DFT results

ordered Mg<sub>0.2</sub>Cd<sub>0.8</sub>S<sub>0.4</sub>Se<sub>0.6</sub> (Cm), neutral S vacancy (next to 4 Cd), 30-atom simulation cell by HSE06 -> mean outward shift of the defect site's first shell of neighbours -0.223 Å, largest shift of a host atom 0.649 Å
Ca2Zn4Al3Sn (C222) by r2SCAN -> mean distance from Sn to its 8 nearest neighbours 2.829 Å
Lu4C3 (I-43d) by PBEsol -> formation energy -0.39 eV/atom
ordered ZrSn<sub>0.25</sub>Si<sub>0.25</sub>Ge<sub>0.5</sub> (Cm) by PBEsol -> formation energy -0.82 eV/atom
NbMoS<sub>3</sub>Se, freestanding sheet by r2SCAN (remark: doubtful) -> work function 5.97 eV
Rh<sub>2</sub>Ni<sub>3</sub> (R-3m), (10-11) surface plane, 8.9 Å thick by PBEsol -> magnetic moment 0.56 μB/atom
sodium gallate, film with its surfaces parallel to the (010) planes, thickness: approx. 7 Å by r2SCAN -> ionization potential 6.05 eV
pyrochlore lutetium stannate, Y substituting for Lu, on 1 of 8 sublattice sites by PET-OMat-S (machine-learned potential) -> substitution energy -0.02 eV
tetragonal yttrium sulfide fluoride, (100) surface plane, 9.3 Å thick by HSE06 -> surface energy 0.75 J/m2
ordered Cd<sub>0.5</sub>Hg<sub>0.5</sub>S (I-42d), (110) surface plane, 4.1 Å thick by HSE06 -> computed band gap 2.50 eV
GeHfO<sub>3</sub> (R3m) by sX-LDA -> computed band gap 4.33 eV
copper(I) tetracyanoborate (P-43m), Zn substituting for B, on 1 of 4 sublattice sites by r2SCAN-L -> net spin moment of the cell 1 μB, largest spin moment on one atom 0.209 μB